compound & case & method & remark & result \\
\hline
amorphous SiO2 with 4.1 × 10¹⁴ Si-CH3 groups/cm² & etch step (*O)2Si(CH3)2 + HF(g) + NH3(g) → (*O)SiF(CH3)2 + *OH + NH3(g) (HF breaking the Si-O back bond, with NH3 as the proton's relay), Si center, neighbors before reaction O (1.64 Å), O (1.65 Å), C (1.84 Å) and C (1.85 Å), scission of the 1.64 Å bond, 1.45 nm² cell & transition-state theory on HSE06-D3(BJ)//r2SCAN+rVV10 & r2SCAN+rVV10 missed its lab check on barriers; may include the release of crowding strain; one patch of a glass that a learned potential made; one site of one small amorphous model & log10 of the rate constant of crossing the barrier in s⁻¹ (from the adsorbed state, 25 °C) -7.0; log10 of the rate constant of crossing the barrier in s⁻¹ (from the adsorbed state, 250 °C) 0.6; log10 of the rate constant of crossing the barrier in s⁻¹ (from the adsorbed state, 600 °C) 4.6 \\
AlN(10-10) with adsorbed NH2 (one per top Al) and H (one per top N) & reaction N-H* + N-Ga(NH2)2* → (N)2Ga(NH2)* + NH3 (condensation; following N-H* + GaMe3 → N-GaMe2* + CH4 and then N-GaMe2* + NH3 → N-GaMe(NH2)* + CH4 and then N-GaMe(NH2)* + NH3 → N-Ga(NH2)2* + CH4; the grafted Ga is bonded to one N and one NH2 of the surface), 0.93 nm² supercell & transition-state theory on rev-vdW-DF2//r2SCAN+rVV10 & not checked against measurements; the products lie above the transition state & log10 of the rate constant of crossing the barrier in s⁻¹ (100 °C) 3.3; log10 of the rate constant of crossing the barrier in s⁻¹ (200 °C) 5.3; log10 of the rate constant of crossing the barrier in s⁻¹ (300 °C) 6.5; log10 of the rate constant of crossing the barrier in s⁻¹ (400 °C) 7.4 \\
(10-10) surface of fluorinated wurtzite-type ZnO, 11.9 F atoms/nm² & ligand transfer F* + TaCl5 → Cl* + TaFCl4, which hands Cl to a top Zn atom (originally bonded to 4 F and 1 O), 1.34 nm² supercell & transition-state theory on HSE06-D3(BJ)//r2SCAN+rVV10 & r2SCAN+rVV10 missed its lab check on barriers; a higher saddle may lie on the way; a lower path may exist; the products lie above the transition state; the surface is metastable, as it has a lower form & log10 of the rate constant of crossing the barrier in s⁻¹ (from the adsorbed state, 150 °C) 10.1; log10 of the rate constant of crossing the barrier in s⁻¹ (from the adsorbed state, 250 °C) 10.6; log10 of the rate constant of crossing the barrier in s⁻¹ (from the adsorbed state, 350 °C) 10.9 \\
Nb(110) with 0.8×10¹⁴ F/cm² on its terrace & etch step *NbO + *F → NbOF(g) (the Nb is an adatom, and takes F from the terrace), 1.23 nm² supercell & transition-state theory on r2SCAN+rVV10 & not checked against measurements; a higher saddle may lie on the way; the products lie above the transition state & log10 of the rate constant of crossing the barrier in s⁻¹ (25 °C) 6.6; log10 of the rate constant of crossing the barrier in s⁻¹ (250 °C) 9.2; log10 of the rate constant of crossing the barrier in s⁻¹ (600 °C) 10.7 \\
2×2 In adatom structure of clean InN(0001) & reaction Si2H6(g) → SiH3* + SiH3* (dissociative adsorption; SiH3 goes to the In adatom and SiH3 to the In rest atom) at an adatom and the nearest rest atom (bare In and bare In), 1.30 nm² supercell & transition-state theory on r2SCAN+rVV10 & this method missed its lab check on barriers; a lower path may exist; its electronic state is in doubt; the surface has already gained unpaired spins & log10 of the rate constant of crossing the barrier in s⁻¹ (from the adsorbed state, 400 °C) 5.2; log10 of the rate constant of crossing the barrier in s⁻¹ (from the adsorbed state, 550 °C) 6.5; log10 of the rate constant of crossing the barrier in s⁻¹ (from the adsorbed state, 700 °C) 7.4 \\
clean m-HfO2(-111) & reaction TiCl4 → TiCl3* + Cl* (dissociative adsorption), cell area 1.31 nm² & transition-state theory on rev-vdW-DF2//r2SCAN+rVV10 & r2SCAN+rVV10 missed its lab check on barriers & log10 of the rate constant of crossing the barrier in s⁻¹ (from the adsorbed state, 100 °C) 6.9; log10 of the rate constant of crossing the barrier in s⁻¹ (from the adsorbed state, 200 °C) 8.1; log10 of the rate constant of crossing the barrier in s⁻¹ (from the adsorbed state, 300 °C) 8.8; log10 of the rate constant of crossing the barrier in s⁻¹ (from the adsorbed state, 400 °C) 9.3 \\
otherwise clean 2×1-reconstructed Si(001) under an in-plane strain of −1.5% & reaction SiH2Cl* → SiH2* + Cl* (decomposition of an adsorbed fragment; the group's Cl moves to a surface Si atom that is three or more bonds from its site, and its Si atom bonds to a surface Si atom that is two bonds from its site) at the two atoms of one dimer (Si-SiH2Cl and Si-Cl), 2.29 nm² supercell & transition-state theory on r2SCAN+rVV10 & this method missed its lab check on barriers; a state with two lone dangling bonds may have a lower, spin-polarized form; the reference surface relaxed to a lower form & log10 of the rate constant of crossing the barrier in s⁻¹ (400 °C) 8.2; log10 of the rate constant of crossing the barrier in s⁻¹ (600 °C) 9.0 \\
otherwise H-terminated Si0.25Ge0.75(001)-(2×1) & reaction Cl* + H* → HCl(g) (recombinative desorption) at neighbouring atoms of two dimers in one row (Si-Cl and Si-H), 2.51 nm² supercell & transition-state theory on r2SCAN+rVV10 & this method missed its lab check on barriers; a lower path may exist; one random arrangement of the alloy; the products lie above the transition state & log10 of the rate constant of crossing the barrier in s⁻¹ (300 °C) -12.3; log10 of the rate constant of crossing the barrier in s⁻¹ (400 °C) -8.3; log10 of the rate constant of crossing the barrier in s⁻¹ (500 °C) -5.4 \\
(001) facet of SnF4 & ligand transfer F* + AlCl2(CH3) → Cl* + AlFCl(CH3), which hands Cl to a top Sn atom (originally bonded to 6 F), 1.65 nm² supercell & transition-state theory on HSE06-D3(BJ)//r2SCAN+rVV10 & r2SCAN+rVV10 missed its lab check on barriers; a higher saddle may lie on the way; the products lie above the transition state & log10 of the rate constant of crossing the barrier in s⁻¹ (from the adsorbed state, 150 °C) 8.6; log10 of the rate constant of crossing the barrier in s⁻¹ (from the adsorbed state, 250 °C) 9.3; log10 of the rate constant of crossing the barrier in s⁻¹ (from the adsorbed state, 350 °C) 9.9 \\
Si0.5Ge0.5(100) with Si–Ge dimers carrying OH on Si and H on Ge, on alternate sides of the row & etch step (*Ge)(*GeH)(*Si)Si(OH) + HF(g) + HF(g) → (*Ge)(*GeH)(*Si)SiF + HF(g) + H2O(g) (HF replacing OH, with a second HF as the proton's relay), site with one Si atom initially bonded to one O (1.66 Å), one Si (2.37 Å) and two Ge (2.39, 2.46 Å), 1.22 nm² surface cell & transition-state theory on rev-vdW-DF2//r2SCAN+rVV10 & r2SCAN+rVV10 missed its lab check on barriers; one random arrangement of the alloy & log10 of the rate constant of crossing the barrier in s⁻¹ (from the adsorbed state, 25 °C) 1.0; log10 of the rate constant of crossing the barrier in s⁻¹ (from the adsorbed state, 250 °C) 5.5; log10 of the rate constant of crossing the barrier in s⁻¹ (from the adsorbed state, 600 °C) 7.9 \\
hydroxylated rutile SnO2(110) with 4.7 terminal OH and 4.7 μ-OH per nm² & reaction O-In(NMe2)2* + H2O → O-In(NMe2)(OH)* + HNMe2 (co-reactant's ligand exchange; following O-H* + In(NMe2)3 → O-In(NMe2)2* + HNMe2; the grafted In is bonded to one O and one OH of the surface), 1.29 nm² supercell & transition-state theory on rev-vdW-DF2//r2SCAN+rVV10 & r2SCAN+rVV10 missed its lab check on barriers; sensitive to the slab's thickness; the products lie above the transition state; the starting fragment isn't quite the equation's & log10 of the rate constant of crossing the barrier in s⁻¹ (from the adsorbed state, 100 °C) 7.3; log10 of the rate constant of crossing the barrier in s⁻¹ (from the adsorbed state, 200 °C) 8.5; log10 of the rate constant of crossing the barrier in s⁻¹ (from the adsorbed state, 300 °C) 9.3; log10 of the rate constant of crossing the barrier in s⁻¹ (from the adsorbed state, 400 °C) 9.9 \\
ZnF2(110) with one added ZnF2 unit & ligand transfer F* + Hhfac → hfac* + HF, which hands hfac to the added Zn atom (originally bonded to 5 F), 1.65 nm² cell & transition-state theory on r2SCAN+rVV10 & this method missed its lab check on barriers & log10 of the rate constant of crossing the barrier in s⁻¹ (from the adsorbed state, 150 °C) 5.3; log10 of the rate constant of crossing the barrier in s⁻¹ (from the adsorbed state, 250 °C) 6.7; log10 of the rate constant of crossing the barrier in s⁻¹ (from the adsorbed state, 350 °C) 7.7 \\
β-Si3N4(0001) with 6.0 × 10¹⁴ NH2/cm² and 6.0 × 10¹⁴ NH/cm² & etch step (*N)2(*NH)TiF + HF(g) + H2O(g) → (*N)2TiF2···*NH2 + H2O(g) (HF adding across the Ti-N back bond (to *NH), with H2O as the proton's relay; Ti in place of the reacting Si atom), cell area 1.50 nm² & transition-state theory on r2SCAN+rVV10 & this method missed its lab check on barriers; a lower path may exist & log10 of the rate constant of crossing the barrier in s⁻¹ (from the adsorbed state, 25 °C) -2.5; log10 of the rate constant of crossing the barrier in s⁻¹ (from the adsorbed state, 250 °C) 4.2; log10 of the rate constant of crossing the barrier in s⁻¹ (from the adsorbed state, 600 °C) 7.7 \\
bare TiN(100) & reaction WCl5 → WCl4* + Cl* (dissociative adsorption), 1.16 nm² cell & transition-state theory on r2SCAN+rVV10 & this method missed its lab check on barriers; its electronic state is in doubt & log10 of the rate constant of crossing the barrier in s⁻¹ (from the adsorbed state, 100 °C) 0.3; log10 of the rate constant of crossing the barrier in s⁻¹ (from the adsorbed state, 200 °C) 2.9; log10 of the rate constant of crossing the barrier in s⁻¹ (from the adsorbed state, 300 °C) 4.6; log10 of the rate constant of crossing the barrier in s⁻¹ (from the adsorbed state, 400 °C) 5.9 \\
(0001) surface of α-Al2O3, hydroxylated with 15.3 bridging OH per nm² & reaction O-H* + O-B(OH)2* → (O)2B(OH)* + H2O (condensation; following O-H* + BCl3 → O-BCl2* + HCl and then O-BCl2* + H2O → O-BCl(OH)* + HCl and then O-BCl(OH)* + H2O → O-B(OH)2* + HCl; the grafted B is bonded to one O of the surface), cell area 1.37 nm² & transition-state theory on RPBE//r2SCAN+rVV10 & not checked against measurements & log10 of the rate constant of crossing the barrier in s⁻¹ (100 °C) -9.2; log10 of the rate constant of crossing the barrier in s⁻¹ (200 °C) -4.6; log10 of the rate constant of crossing the barrier in s⁻¹ (300 °C) -1.6; log10 of the rate constant of crossing the barrier in s⁻¹ (400 °C) 0.5 \\
otherwise clean GaAs(110) under −1.5% in-plane strain & reaction H* + H* → H2(g) (recombinative desorption) at two bonded surface atoms (Ga-H and As-H), 1.31 nm² supercell & transition-state theory on rev-vdW-DF2//r2SCAN+rVV10 & r2SCAN+rVV10 missed its lab check on barriers; a higher saddle may lie on the way & log10 of the rate constant of crossing the barrier in s⁻¹ (400 °C) 4.2; log10 of the rate constant of crossing the barrier in s⁻¹ (550 °C) 5.9; log10 of the rate constant of crossing the barrier in s⁻¹ (700 °C) 7.0 \\